Simulation summary

crystal  space group  theory  resistivity of a square wire of width 8 nm at room temperature [micro-ohm cm]
Nb2CS MAX phase  -  GGA-PBEsol  30.0
ReBe4Si  F-43m  GGA-PBEsol  36.6
LiPd2Cu  P4/mmm, no. 123  GGA-PBEsol  21.9
NaTaB4  P6/mmm, no. 191  GGA-PBEsol  32.8
Ba3Hg4Te  R-3m, no. 166  GGA-PBEsol  96.8
Ba3Ge2C6H3  R3m  GGA-PBEsol  34.1
Pt3CdIn2  P6/mmm  GGA-PBEsol  10.7
ThBeGe  P6_3/mmc, no. 194  GGA-PBEsol  43.0
BaAl2H2  P-3m1  GGA-PBEsol  129.3
BaPt2Zn3In6  P6/mmm, no. 191  GGA-PBEsol  40.7
ZrTaCN  P4/mmm  GGA-PBEsol  21.4
Zr6CoBi2  P-62m, no. 189  GGA-PBEsol  34.5